Computed values

compound; space group; theory; result; observed
Ca2P6O17; P2_1; r2SCAN shifted to the HSE06 gap; "refractive index at 589 nm (along b) 1.51; refractive index at 589 nm (at 10° from c) 1.51; refractive index at 589 nm (at 11° from a) 1.54"; Ca2P6O17 (phase not stated): refractive index = 1.511 (at 589 nm, middle principal value)
LiBaInSb2; I-4m2; r2SCAN+rVV10; "quadrupole coupling size (Ba) 8.43 MHz; highest NQR line (Ba) 4.22 MHz; field gradient Vzz (In) 1.67 ×10²¹ V/m²; field gradient's asymmetry (In) 0.00; quadrupole coupling size (In) 31.3 MHz; highest NQR line (In) 5.21 MHz"; -
YHf2Co2; I4/mmm; DFT-r2SCAN; "mean Bader basin volume (Y) 16.5 Å³; mean Bader basin volume (Hf) 17.0 Å³; mean Bader basin volume (Co) 22.4 Å³"; -
La3Co2Ni4; C2/m; DFT-r2SCAN; bulk modulus 87 GPa; -
Ti2PdSn; P4/mmm; DFT-r2SCAN; "mean Bader basin volume (Ti) 12.1 Å³; mean Bader basin volume (Pd) 22.1 Å³; mean Bader basin volume (Sn) 22.8 Å³"; -
C6H8MnN2O4S; Cmcm; r2SCAN+rVV10; "quadrupole coupling size (Mn) 15.7 MHz; highest NQR line (Mn) 4.27 MHz; field gradient Vzz (S) -0.77 ×10²¹ V/m²; field gradient's asymmetry (S) 0.78; quadrupole coupling size (S) 1.29 MHz; highest NQR line (S) 0.709 MHz"; -
Ca5Ni; Pnma; DFT-r2SCAN; states at the Fermi level 0.80 per eV per atom; -
Y2FePt4Si3; P-4m2; DFT-r2SCAN; "mean Bader charge (Y) 1.83 e; mean Bader charge (Fe) 0.58 e; mean Bader charge (Pt) -1.72 e; mean Bader charge (Si) 0.88 e"; -